According to HISS, substitutional phosphorus on the silicon site in alpha-quartz silica (total spin moment of 1 μB in the 0 charge state and 0 μB in the -1 charge state, with a metastable structure in the -1 charge state) (remark: one charge is never the lowest (negative U); such values missed their lab check) has a reorganisation energy λ for q = 0, starting at the q = -1 equilibrium geometry of 2.11 eV, a Huang–Rhys factor in charge state 0, starting from the geometry of charge state -1 of 40, a ħΩ (charge 0, 0/-1 configuration coordinate) of 47 meV, a reorganisation energy λ for q = -1, starting at the q = 0 equilibrium geometry of 2.27 eV, a Huang–Rhys factor in charge state -1, starting from the geometry of charge state 0 of 43 and a ħΩ (charge -1, 0/-1 configuration coordinate) of 48 meV. According to LDA, monoclinic (P21/c) ZrO2 with Er on 6.25% of the cation sites and compensating vacancies on 1.56% of the O sites (clamped to the polar phase's (111) plane at +2% biaxial strain, in its own lowest orientation, one quasi-random Zr30Er2O63 cell) (remark: not checked against measurements) has a one third of the trace of the static dielectric tensor at fixed strain of 20.3, a static εzz at fixed strain, z along the film normal, the long axis at about 55° and the twofold axis at about 55° to z, and z within the obtuse angle of 20.7, a tr(ε∞)/3 of 5.37, a minimum principal static dielectric constant (clamped, constant strain) of 17.6, an intermediate principal static dielectric constant at constant strain of 21.3 and a greatest principal value of the static relative permittivity tensor at zero strain change of 22.0. According to RPBE//rev-vdW-DF2, the surface reaction B2* → 2 B* over the Al-terminated (110) plane of Al3Ti (remark: the saddle has no imaginary mode on a rigid slab; a lower path, on which other bonds change too, may exist) has a forward activation barrier from the adsorbed reactant of 2.28 eV. According to r²SCAN, an O atom (bonded to 3 Ga; 3.16 Å from the defect) at interstitial H (charge -1; as a hydroxyl; nearest metals Ga at 2.5 Å, Ga at 2.5 Å, Ga at 2.8 Å, Ga at 3.0 Å and Ga at 3.0 Å) in non-crystalline Ga2O3 (remark: such values missed their lab check; a learned potential made the glass; metals trap two of the electrons, and in HSE06 such forms are almost never as stable as charge +1; includes a lasting rearrangement of the glass) has an oxygen-17 quadrupolar coupling C_Q of 5.61 MHz and an asymmetry parameter η of the electric field gradient tensor of 0.25. At the HSE06 (relaxed in HSE06) + transition-state theory with r2SCAN prefactors level, O-vacancy defect in a-In-Ga-Zn-O of metal composition In:Ga:Zn = 4:2:3 (atomic) (S6 (168-atom structural model)) (remark: a learned potential made the glass; not checked against measurements; corrected for the glass's own relaxation) shows an Ea of defect diffusion in charge state +2, 100–400 °C of 1.22 eV and a log10 of the Arrhenius prefactor of the diffusivity in cm²/s for charge +2 between 100 and 400 °C of -0.9. At the B3LYP-D4/C-PCM with 12 explicit outer waters level, [HfF7]3- (solvent: water) (capped trigonal prismatic, singlet) shows a Hf–F bond length (avg.) of 2.093 Å, a hydrogen-bond number NHB (donor: solute, acceptor: outer waters) of 0.00 and a number of hydrogen bonds accepted from outer-sphere water molecules of 12. According to RPBE, the jump of one matrix aluminum atom into an adjacent vacant aluminum site in Al3Hf (I4/mmm) (2.77 Å hop from the Al 4d site to a symmetry-equivalent site, Δr = (-0.5, -0.5, 0) in fractional coordinates, D022 phase) (remark: not checked against measurements) has a saddle-point energy relative to the initial state of 0.64 eV. At the ωB97M-V/SMD//B3LYP-D4 level, Si-O cleavage by aqueous HF/CH3COOH in a Si(OH)3-OSi(OH)3 cluster representing SiO2 (1 M pre-complexed etchant, +3 explicit H2O, associative route, alternative to the lowest route found) (remark: this method missed its lab check) shows a Gibbs energy of activation at 25 °C taken as the largest increase from the reactants or any preceding minimum of 48.8 kJ/mol. According to LAK on r2SCAN geometries, SnO2:F (P42/mnm, 1.56% of O sites, [F] = 8.6×10²⁰ cm⁻³) (periodic neutral impurities, r2SCAN lattice of the undoped host, spin-orbit coupling neglected) (remark: not checked against measurements) has an EF − EC of 1.063 eV. According to r²SCAN, an O atom (bonded to 2 In, 1 Ga and 1 Zn at 1.84 to 2.38 Å) in amorphous InGaZnO4 of low density (5.53 g/cm³) (defect-free, quenched sample 7) (remark: such values missed their lab check; a learned potential made the glass) has an oxygen-17 quadrupolar coupling C_Q of -2.63 MHz and an asymmetry parameter η of the electric field gradient tensor of 0.57. At the PBEsol level, Ba-alloyed SrTiO3 perovskite with 1 Ba on the Sr sublattice per 8 formula units (stress-free, space group R3, pseudocubic axes a ≤ b ≤ c) (remark: not checked against measurements; functionals disagree on how polar it is; the cell is polar, so this may be a frozen ferroelectric's response; its symmetry isn't settled; omits the quantum motion that keeps real SrTiO3 non-polar; includes local shifts around the defects) shows a polarization estimated from nominal ionic charges of 14.9 μC cm⁻². At the PBE0-D3(BJ)//ωB97X-D3(BJ) level, the gas-phase dissociative ionization e⁻ + InMe(PH3) → In(PH3)⁺ + CH3 + 2 e⁻ (remark: not checked against measurements) shows an Eth (thermochemical, 0 K) of 7.37 eV. At the HSE06 level, substitutional gallium on the hafnium site in HfZrO4 (HZO) (Pc) (total spin moment of 2 μB in the +1 charge state and 1 μB in the 0 charge state, with a metastable structure in the 0 charge state) (remark: the same atoms are lower as another defect; the host also self-traps holes; such energies were too low in their lab check) shows a vertical photoionisation energy for hole release from charge state +1 of 1.90 eV. According to r2SCAN+rVV10, a surface O atom (bonded to Ir, and to Hf of the adsorbate; 0.8 Å above the adsorbate-free surface's top heavy atom) beside intact adsorbed HfI4 on (2×2) phase of fcc-site O on Ir(111) at 1/4 ML coverage (surface coverage 0.98 nm⁻²) (remark: partly dissociated, with a bond stretched by over 18%; at best metastable, as a reacted form is lower; a bond of the surface opens) has an internuclear distance of the oxygen-iridium bond of 2.04 Å and an oxygen–hafnium bond distance to the adsorbate of 1.86 Å. According to LAK + Boltzmann transport with a constant mean free path, NbNiB2 (Pnma) (r2SCAN structure, axes b < a < c) (remark: not checked against measurements) has a Δρ⊥/ρ0 (orbital, averaged over three axes, Bλ = 100 T·nm) of 1.9 %, a Δρ⊥/ρ0 (orbital, averaged over three axes, Bλ = 1000 T·nm) of 42 %, an orbital Δρ∥/ρ0 averaged over three axes at Bℓ = 100 T·nm of 0.72 % and an orbital Δρ∥/ρ0 averaged over three axes at Bℓ = 1000 T·nm of 15 %. According to optB88-vdW//r2SCAN+rVV10, the reaction Ru(dmbd)(CO)3 → Ru(dmbd)(CO)3* (between the inhibitors; Ru(dmbd)(CO)3 = tricarbonyl(2,3-dimethylbutadiene)ruthenium) at a full inhibitor layer of pyridine (bound by pyridine → pyridine*; 2.5 per nm²) on bare Ru(0001) slab (1.57 nm² supercell) (remark: not checked against measurements; the inhibitors move aside, over an unknown barrier; the top may be a constrained point on the way into the layer) has a transition-state energy relative to the separated reactants of 0.59 eV and a barrier height measured from the adsorbed state of 1.42 eV. According to r2SCAN+rVV10 on rescaled rev-vdW-DF2 geometries, atomic chlorine incorporated interstitially just below the (111)-oriented Pt surface (Cl: 2.1 at./nm², strongest-binding site 2.15–4.3 Å deep) (remark: the same calculation in rev-vdW-DF2 missed its lab check on pure metals; a host atom moved far off its site) has an absorption energy of chlorine with respect to gaseous HCl minus half a molecule of H2 (negative values are exothermic) of 4.17 eV and an E_rel with respect to Cl_ads of 4.83 eV. According to transition-state theory on PBE0-D3(BJ), the gas-phase reaction TiCp2(OtBu)2 → TiCp2(OH)(OtBu) + Me2C=CH2 (remark: not checked against measurements) has a common logarithm of the unimolecular rate coefficient in the high-pressure limit (s⁻¹), 200 °C of -11.8, a common logarithm of the unimolecular rate coefficient in the high-pressure limit (s⁻¹), 300 °C of -7.3 and a common logarithm of the unimolecular rate coefficient in the high-pressure limit (s⁻¹), 400 °C of -4.1. According to B2GP-PLYP-D3(BJ)//ωB97X-D3(BJ), gaseous In(allyl)Me2 (name: (allyl)dimethylindium) (remark: not checked against measurements) has a vertical IE of 7.98 eV, an AIE of 7.04 eV, an adiabatic EA with rearrangement of the anion of 0.45 eV and a vertical detachment energy of the rearranged anion of 1.12 eV. According to PBEsol, O segregant at the N-terminated Mo(110)/WC-type TaN(0001) coincidence interface (one solute per 1.05 nm² of interface, lattice-matched at 15:14 surface cells with a 0.4° twist, mismatch strain of 1.4% and -0.7% taken up by TaN) (remark: not checked against measurements; an idealized interface, with no sites tried inside the TaN) has a lowest segregation energy, referenced to an interstitial site in bulk Mo (negative values favour segregation) of -2.19 eV. At the r2SCAN with HSE06 band edges level, substitutional oxygen on the fluorine site in α-aluminum fluoride (remark: such peaks were too low in GaN; this method missed its lab check on levels) shows a luminescence peak if a centre of charge 0 captures an electron radiatively of 3.43 eV. According to r²SCAN, interstitial O in amorphous Ga-Zn oxide (Ga:Zn = 5:1) (at a site where it rests at charge 0 as a peroxide ion, with O bonded to Ga at 1.93 Å, Ga at 1.95 Å, and O bonded to Ga at 2.02 Å, Ga at 2.04 Å) (remark: a learned potential made the glass; not checked against measurements, and a related check on crystals missed; a single hole may be bound too weakly; one site in one model; includes a lasting rearrangement of the glass) has a (0/-) CTL below the CBM of 1.37 eV, a (-/2-) CTL below the CBM of 1.61 eV, a (0/-) CTL above the VBM of 0.77 eV and a (-/2-) CTL above the VBM of 0.52 eV. According to optB88-vdW//r2SCAN+rVV10, the reaction MoOF4 → MoOF3* + F* at a full inhibitor layer of acetic acid (bound by AcOH → C2H3O2* + ½ H2; 5.6 per nm²) on TiN(100) (clean surface) (1.78 nm² supercell) (remark: not checked against measurements; from a constrained structure, not a true saddle; the inhibitors move aside, over an unknown barrier) has a transition-state energy relative to the separated reactants of -0.19 eV and a transition-state energy difference between the inhibited and uninhibited surfaces (inhibited − uninhibited, each at its best site) of 3.36 eV. According to LDA, Pca2₁ Hf0.5Zr0.5O2:N (3.12% anion-site substitution, 1.56% of O sites vacant for charge compensation) (relaxed lattice parameters and positions (zero stress), one Hf16Zr16O61N2 SQS, no configurational averaging) (remark: not checked against measurements) has an a of 5.194 Å, a b-axis lattice parameter of 4.999 Å and a lattice parameter c of 5.033 Å. According to HSE06, WAlB (Cmcm) (remark: not checked against measurements) has a combined area of the spin-up and spin-down Fermi surfaces of 12.6 Å⁻², a vF (Fermi-surface average) of 6.37 ×10⁵ m/s and a DOS at EF of 0.157 states/(eV atom). At the r2SCAN+rVV10 level, the band of the O-H stretch of hydrogen-bonded OH bonded to two Hf (the lower in wavenumber of 2 such; one mode per cell) at the reacting site after the step O-H* + HfI4 → O-HfI3* + HI on OH-covered monoclinic HfO2(-111) (2.3 terminal OH nm⁻², 2.3 bridging OH nm⁻²) (cell area 1.3 nm²) (remark: not checked against measurements; the product may have lower forms) shows an infrared band strength per cell for out-of-plane polarisation of 31 km/mol. At the r2SCAN+rVV10//rev-vdW-DF2 level, decomposition of adsorbed CH3C(CH2)NC to adsorbed CH3C(CH2)N and adsorbed atomic carbon on Ni/Si-terminated NiSi(111) (remark: not checked against measurements; the surface itself rearranges) shows an energy of reaction with all species adsorbed separately of -0.42 eV. At the r2SCAN+rVV10 level, the band of the wag of NH2 bonded to Al (one mode per cell) at the reacting site after the step N-H* + Hf(NMe2)4 → N-Hf(NMe2)3* + HNMe2 on AlN(10-10), with one NH2 on each top Al and one H on each top N (0.9 nm² cell) (remark: noisy force constants; the product may have lower forms; less sure, as it couples to atoms that were held) shows a harmonic vibrational wavenumber ν̃ of 646 cm⁻¹ and a harmonic wavenumber ν̃ of the deuterated analogue (D instead of H) of 478 cm⁻¹. At the r²SCAN level, an H atom (neighbours Ga at 1.63 Å (which has 3 O), In at 2.06 Å (5 O); nearest O at 2.64 and 2.65 Å) at an O vacancy holding one H (charge 0; as H on metal; the missing O was bonded to 2 In and 1 Ga; nearest metals Ga at 1.8 Å, In at 2.2 Å, In at 2.3 Å, Ga at 3.0 Å and Ga at 3.4 Å) in a-In-Ga-O (cation ratio In:Ga = 1:2) (remark: a learned potential made the glass; this form is never the stable one in HSE06) shows an integrated s spin density within the atom's PAW sphere of 0.015 electrons. At the HSE06 level, an O vacancy near the interface of amorphous Al2O3 on amorphous In3GaZn2O8 (2.3 Å into the amorphous In3GaZn2O8 from interface 1, at a site bonded to 2 Ga + 1 Zn) (remark: one site in one model; one charge is only metastable; the glass itself may hold the carrier; includes a wider rearrangement of the stack; not converged with the cell's size; a lower structure may be missing; this method missed its lab check; includes rebonding) shows a total mass-weighted displacement, +2/0 of 31.2 amu^½ Å. At the r2SCAN+rVV10 level, host Zn-O bond close to the interface of an amorphous Al2O3 film on amorphous InGaZn4O7 (0.1 Å into the amorphous InGaZn4O7 from interface 2, total charge 0, reaction: Zn-O + H2O → Zn-OH + H-O) (remark: one path at one site in one model; the bonds that change differ from those named; an end point may not be fully relaxed; the path dips below its end; not checked against measurements) shows an energy change of the reaction (products minus reactants) of 0.48 eV. According to LAK on r2SCAN geometries, an O atom (neighbours Zn at 1.99 Å (which has 4 O), Zn at 2.07 Å (5 O), In at 2.13 Å (4 O), In at 2.16 Å (4 O); 2.43 Å from the defect) at an O vacancy (charge 0; the missing O was bonded to 4 In; nearest metals In at 2.0 Å, In at 2.0 Å, In at 2.5 Å, In at 3.0 Å and Zn at 3.4 Å) in amorphous InGaZnO_x (In/Ga/Zn molar ratio 10/1/1) (remark: such values missed their lab check; a learned potential made the glass; it may ionize in a larger cell) has an oxygen-17 quadrupolar coupling C_Q of 1.46 MHz and an asymmetry parameter η of the electric field gradient tensor of 0.39.